{"formula": "a bilayer of MoSSe (Se-Mo-S from the bottom) on MoSSe (S-Mo-Se from the bottom) sliding from AbA BcB to AbA CaC stacking", "case": "under a vertical pressure of 2 GPa, sites lettered from the bottom, anions in capitals", "xc": "r²SCAN+rVV10", "remark": "not checked against measurements", "theoretical shear strength for interlayer slip [MPa]": 721, "2D elastic coefficient C11 for an individual layer [N/m]": 132.2, "2D elastic coefficient C12 for an individual layer [N/m]": 31.5}
{"formula": "parallel MoSi2N4 bilayer with the top layer sliding from AbBcBbA BcCaCcB to AbBcBbA CaAbAaC stacking", "case": "strain: -4% biaxial, stacking order: bottom → top, anions: uppercase", "xc": "r²SCAN+rVV10", "remark": "not checked against measurements", "theoretical shear strength for interlayer slip [MPa]": 430, "2D elastic coefficient C11 for an individual layer [N/m]": 725.1, "2D elastic coefficient C12 for an individual layer [N/m]": 249.2}